## reaction MoCp(CO)2(NO)(g) + 3 HCOOH(g) → Mo(s) + HCN(g) + 9 CO(g) + 5 H2(g)
ωB97M-V with measured sublimation enthalpies results
remark: this method missed its lab check
298 K reaction enthalpy: 4.69 eV